| formula | space group | system | theory | result |
|---|---|---|---|---|
| PtTiSn2Se8 | P2/m | pressurized to 2 GPa | r²SCAN+rVV10 | lattice parameter a 6.532 angstrom; length of lattice vector b 3.720 angstrom; c 11.28 angstrom; ρ_calc 6.736 g/cm³; nearest-neighbor distance averaged over all atoms 2.570 angstrom; average distance from the Sn site to its 6 nearest neighbors 2.692 angstrom |
| Ba4AsTe3 | Pm-3m | keeping the Ba4AsSe3 lattice | DFT (LDA) | DOS within ~0.2 eV of EF 0.546 states/eV per atom |